AlTa (R3̄m) | PBE | bulk modulus: 150 GPa
Na3OCl (Pm-3m), +1% biaxial strain in the (001) plane | r2SCAN | εs: 16.8
ordered Hf₀.₂₅Zr₀.₇₅S₂ (P1), -2.4% uniaxial deformation along [100], cell otherwise fixed | GFN1-xTB (tight binding) | orientationally averaged effective hole mass (harmonic average): 0.665 mₑ | elastic strain energy: 4.300 meV per atom | stress along the uniaxial loading direction (positive for tension): -2.725 GPa
InGaSe2, sheet | PBE+D3(BJ) | electron affinity (EA): 3.81 eV
polar orthorhombic zirconia, under uniaxial strain of +0.8% in the [001] direction | PBE | orientationally averaged effective hole mass (harmonic average): 1.936 mₑ | elastic strain energy: 0.647 meV per atom | stress along the uniaxial loading direction (positive for tension): 2.481 GPa
NiCo₂Ru₂ (R3m) | SevenNet-l3i5 (machine-learned potential) | ΔEf: 0.13 eV/atom
Zn₃CdMg₂O₆ (Cm), under uniaxial strain of -2.25% in the [001] direction | vdW-DF-cx | electron band mass: 0.21 mₑ
GaCr₃P (P4̄2₁m) | PET-OMat-S (machine-learned potential) | volume: 14.2 A^3/atom
CuAu-type PtNi | LDA | volume: 12.5 A^3/atom
CuAgCl₂ (P3m1), keeping the AgCuBr₂ lattice | GFN1-xTB (tight binding) | modulus of rigidity (Hill average): 12.39 GPa | Hill-averaged Young's modulus: 31.34 GPa | elastic constant C11: 37.67 GPa | elastic constant C12: 13.96 GPa | elastic constant C13: 12.24 GPa
cubic potassium antimonide, external pressure of 1 GPa | GW (G0W0 from LDA) | computed smallest direct gap: 2.117 eV; vs observed: K3Sb (cubic, Fm-3m): band gap 1.4 eV (p-type photocathode)
ordered Si₀.₅Ge₀.₅ (Pmc2₁) | AM05 | volume: 21.5 A^3/atom
SnRuSr₂O₆ (C2/m) | LDA | electronic DOS in a window of about ±0.2 eV centered on the Fermi energy: 0.509 states/eV per atom | DOS spin polarization near EF: -95.08 % | max. atomic spin moment ms: 1.216 μB
ordered Ta₀.₅Nb₂.₅Mo₃Al₂ (C2), biaxially strained by +2.4% in the (001) plane | vdW-DF (remark: doubtful) | electronic DOS in a window of about ±0.4 eV centered on the Fermi energy: 0.879 states/eV per atom
MoZrN₂ (P6̄m2) | PET-OMat-S (machine-learned potential) | modulus of rigidity (Hill average): 82.98 GPa | Hill-averaged Young's modulus: 222.3 GPa | Poisson's ratio from the Hill-averaged bulk and shear moduli: 0.339 | polycrystalline longitudinal sound velocity: 7.011 km s⁻¹ | polycrystalline transverse sound velocity: 3.457 km s⁻¹ | θD from elastic constants: 493.1 K
PdS₂ (palladium disulfide) (Pbca) | PBE+D3(BJ) | longest Pd–X distance (X = first-shell neighbor): 2.344 Å
LiAuS (Fddd) | r2SCAN (remark: without LO-TO splitting) | top zone-centre optical mode: 354 cm⁻¹
L11 CuNi (R3̄m) | LDA | mean carrier speed at the Fermi energy: 3.675 10⁵ m/s
BiMgCeSb (P4/nmm) | r²SCAN+rVV10 | magnetization M: 0.40 μB per atom
germanium-III | PBE (remark: doubtful) | one-third of the trace of the high-frequency dielectric tensor: 37.68 | long-wavelength index of refraction (isotropic average): 6.139; vs observed: Ge (Fd-3m): electronic permittivity 15.8, refractive index 4 (rounded)
FeVSr₂O₅ (Fmm2) | r2SCAN | magnetization M: 0.00 μB per atom
WZrN₂ (R3̄m) | PBEsol | volume: 10.8 A^3/atom
VNbK₂O₆ (P4/mmm) | PBE+U | magnetization M: 0.00 μB per atom
Sc2InAl3N6 (Amm2) | PBE | orientationally averaged effective hole mass (harmonic average): 0.578 mₑ
low quartz (silica), under uniaxial strain of -1% in the [0001] direction | PBEsol | mean lateral strain ε_lat: 0.129 %
Sn₃CaO₄ (Cm), external pressure of 2 GPa | r²SCAN+rVV10 | volume: 16.1 A^3/atom
Mn₂Ta Laves phase, biaxially strained by -0.8% in the (0001) plane | PBEsol | frequency of the lowest Γ-point optical mode (negative values denote imaginary frequencies): 82.56 cm⁻¹
VMnO₄ (Cmmm) | SevenNet-0 (machine-learned potential) | volume: 10.7 A^3/atom
NbO₂ (niobium dioxide) (P4₂/mnm), keeping the VO₂ lattice | PBEsol | mean nearest-neighbour distance: 1.869 Å | mean distance between the niobium site and the 6 closest atoms: 1.916 Å
TiO₂ (titanium dioxide) (P6₂22) | r²SCAN+D3(BJ) | frequency of the lowest Γ-point optical mode (negative values denote imaginary frequencies): -49.06 cm⁻¹ | one-third of the trace of the high-frequency dielectric tensor: 3.391 | long-wavelength index of refraction (isotropic average): 1.841 | birefringence n∥ − n⊥ relative to the optic axis: 0.033; vs observed: TiO2 (orthorhombic): refractive index 2.586 (293 K); TiO2 (phase not stated): size of the birefringence 0.287 (single crystal); TiO2 (rutile, P42/mnm): electronic permittivity 7.37 (weighted mean over directions)
ordered Ge₀.₂Si₀.₈ (Cm), biaxially strained by -1% in the (100) plane | PET-OMat-S (machine-learned potential) | elastic strain energy: 2.492 meV per atom | mean in-plane normal stress in the tension-positive convention: -1.906 GPa
AlYN₂ (P4/mmm) | HSE03 | computed smallest direct gap: 1.342 eV